Compound, Symmetry, System, Functional, Remark, Result
SbAsS₃, Pnma, -, r²SCAN+rVV10, -, formation energy -0.2 eV/atom
Li3CrO4, P212121, -, derived from the RPA on the spins' coupling (on r²SCAN+U's orbitals), too small to rank the orders, lead of the best antiparallel order over parallel spins by the RPA 2 meV per magnetic atom
KSbS2, C2/c, -, r²SCAN+rVV10, -, bulk modulus 21 GPa
Mn₃GaN, Pm-3m, -, PBEsol+DMFT at 600 K with a fixed double counting, -, "magnetic ions' share of the states at the poorer edge of the gap by DMFT, taken as 0 if there is no gap or a wide band sets it 0.00 %"
BaAs2, Pc, -, "a photovoltaic cell's simulation (drift-diffusion, with HSE06's gap and AMSET on r²SCAN's bands)", -, cell efficiency under the lamp 0.313 %; fill factor under the lamp 28 %; short-circuit current per watt under the lamp 462 mA/W; open-circuit voltage under the lamp 0.02 V
RbNiCoF₆, Imma, -, r²SCAN+U, -, formation energy -2.4 eV/atom
Zn3Al2S6, R3, -, HSE06 hybrid DFT, -, computed band gap 3.8 eV
(321) Ta₂Si surface, I4/mcm, -, r2SCAN meta-GGA, -, surface energy 2.9 J/m2
YNb₂Fe₉, R-3m, -, r2SCAN meta-GGA, -, bulk modulus 150 GPa
perovskite TlCrO₃, -, -, r²SCAN+U, -, computed band gap 0.5 eV
Nd10In3Te3, P-62m, -, r2SCAN meta-GGA, -, volume 31 Å³/atom
Li2MnSiS4, I-4, (100) surface, r2SCAN meta-GGA, -, surface energy 0.7 J/m2